First-principles data

SevenNet-l3i5 (machine-learned potential) gives V18Cu2NiP3 in P3 (remark: doubtful: it includes the strain energy of another functional's geometry) an energy of mixing from V6NiP and V6CuP in the P3 structure of 0.266 meV/atom.